Calculated properties

We ran rev-vdW-DF2//r2SCAN+rVV10 on the etch step (*Si)3Si• + CH3F(g) → (*Si)3SiF + CH3(g) (the dangling bond taking F from CH3F) on Si(111) whose top-layer Si atoms each carry one F (surface unit cell of 1.15 nm²) (remark: not checked against measurements) and found that its E_ads of the reactant prior to reaction (more negative = stronger binding) is -0.26 eV, its reaction energy from the separated reactants to the separated products is -0.70 eV, its E(adsorbed products) − E(separated reactants) is -0.82 eV and its E_des of the gaseous product is 0.12 eV.
When the etch step (*O)2Si(OH)2 + HCl(g) → (*O)SiCl(OH)2 + *OH (HCl breaking the Si-O back bond) on α-quartz SiO2(0001) with 9.7 geminal silanols per nm² (1.44 nm² cell) is calculated with ωB97M-V//r2SCAN+rVV10 with a CCSD(T) cluster correction (remark: not checked against measurements), the E_ads of the reactant prior to reaction (more negative = stronger binding) is -0.25 eV and the energy of reaction, separated reactants to product is 1.06 eV.